First-principles data

| Crystal | System | Method | Number of vacant Al sites left | Number of vacant O sites left | Number of atoms left out of place (interstitial, shifted or on another element's site) | Number of atoms that took a like atom's site | Final distance of the struck atom from its site [Å] |
|---|---|---|---|---|---|---|---|
| Al2O3 | recoiling Al atom, corundum structure, bonded to 6 O, 190-atom cell at 0 K, kicked about 3° off [0001], 46° from pointing at a bonded neighbour, on a line that passes 0.1 Å from the Al atom 2.6 Å ahead, one trajectory after a recoil of 46.9 eV | r2SCAN molecular dynamics | 1 | 0.00 | 2 | 1 | 2.0 |